Computed values

crystal  case  method  remark  quadrupole coupling C_Q of ¹⁷O [MHz]
a-InGaZnO₄ at a low density of 4.75 g/cm³  O atom (bonded to 3 Ga; 3.65 Å from the defect) at interstitial H (charge +1; as a hydroxyl; nearest metals Zn at 2.6 Å, In at 2.6 Å, In at 2.7 Å, Ga at 3.3 Å and Ga at 3.6 Å)  HSE06 on r²SCAN geometries  such values missed their lab check; a learned potential made the glass; includes a lasting rearrangement of the glass  5.28